Computed values

crystal, symmetry, theory, result
YNb2Ni2, I4/mmm, PBEsol+DMFT, largest persistent d-electron local moment in the paramagnet 0.211 Bohr magnetons; instantaneous d-shell moment (maximum over sites) 1.781 Bohr magnetons; quasiparticle mass renormalization 1.199
Ga₃BP₄, P-4m2, DFT-PBEsol, elastic modulus C13 67.87 GPa; elastic modulus C33 174.2 GPa; elastic modulus C44 76.78 GPa; ν (Hill average) 0.238; empirically estimated Vickers hardness 9.531 GPa; longitudinal acoustic velocity (polycrystalline average) 6.754 km s⁻¹